Ga2AlP3 (P3m1) | PBEsol | computed direct gap E_g,dir 1.883 eV
CdGa4As4S (R3m), (11-20) surface, 8.0 Å film | PBEsol | electron affinity (EA) 3.95 eV